Calculated properties

Formula  Symmetry  Case  Theory  Remark  Result
single indium adatom on the hydrogen-terminated (111) surface of silicon (one hydrogen atom per top-layer atom)  -  -  r2SCAN+rVV10  a lower site between the capping atoms may have been missed  distance to the nearest H atom (at its lowest site) 2.54 Å; height above the clean surface's outermost atom (at its lowest site) 0.72 Å; Bader charge (at its lowest site) 0.50 e; magnitude of its Hirshfeld spin moment (at its lowest site) 0.26 μB
hexagonal tungsten monocarbide  No. 187  free-standing (112̄0) nanofilm (thickness 0.73 nm), number of atomic layers N = 5  r²SCAN  magnetic here, unlike the bulk, perhaps spuriously; functionals differ widely on its moments  largest atomic magnetic moment 0.13 μB; lowest atomic magnetic moment (negative if opposed to the largest) -0.04 μB; net sum of the atomic magnetic moments (per 10-atom cell) 0.14 μB
thermal ALD of TiAl on Al-terminated γ-TiAl(110) from Ti(C6H6)2, then Al(CH3CH(CH2)CH3)3  -  doses: 10 Pa for 2 s then 100 Pa for 10 s, with 5 s purges  a mean-field microkinetic model on rev-vdW-DF2 (worse than guessing on published processes)  this model missed its lab check; the model has no sink for the precursor's carbon, so any that stays limits growth; saturation is unsure, as dense layers rebuild the surface; no growth of TiAl, with solid TiC favoured; that may be false, as this functional puts deposition too far uphill; the co-reactant alone keeps depositing its own metal; not yet steady; the lack of growth may be false, as a ligand can't leave in the model  net Al growth per cycle (200 °C) 0.00 atoms/nm²; net Ti growth per cycle (200 °C) 0.00 atoms/nm²
Zn2SnO4  P4122  Sr on Sn's site, in the growth that favours it most, with chemical potentials relative to the elements of -5.67 eV for Sr and -3.41 eV for Sn  r2SCAN with HSE06 band edges  not checked against measurements  formation energy with Fermi level at valence band top (charge 0) 5.52 eV; formation energy with Fermi level at valence band top (charge -2) 7.96 eV; formation energy with Fermi level in mid gap 4.69 eV
amorphous InGaZnO4  -  O atom (bonded to 2 In, 1 Ga and 1 Zn at 1.86 to 2.40 Å), defect-free, quenched sample 5  LAK on r2SCAN geometries  such values missed their lab check; a learned potential made the glass; the sign means little, as η is near 1  quadrupole coupling C_Q of ¹⁷O -1.83 MHz
unsupported (110) nanosheet comprising 6 cationic layers of t-HfO₂ (P42/nmc)  -  HCl adsorbed on both surfaces at 1 per 26 Å² each, indexed to lattice parameters 3.6, 3.6 and 5.2 Å  r2SCAN+rVV10  not checked against measurements; the film left that phase as it relaxed, and what it became depends on the search; sensitive to the arrangement of H; the k-mesh can miss a band edge  ionisation energy (mean of both faces) 7.71 eV; electron affinity (mean of both faces) 3.57 eV; calculated band gap (counting any surface states) 4.13 eV
antipolar orthorhombic (Pbca) ZrO2 with Al on 6.25% of the cation sites and compensating vacancies on 1.56% of the O sites  -  stress-free, one quasi-random Zr30Al2O63 cell  r2SCAN+rVV10  -  effective coordination number of Al 4.8; mean bond length of Al 1.906 Å; effective coordination number of Zr 6.7; mean bond length of Zr 2.143 Å; effective coordination number of O 3.3; mean bond length of O 2.124 Å
wurtzite Al0.75Sc0.25N with B on 8.33% of the cation sites  -  (0001) film at -1% biaxial strain, one quasi-random Al32Sc12B4N48 cell  LDA  not checked against measurements  longitudinal sound speed along c at open circuit 9.27 km/s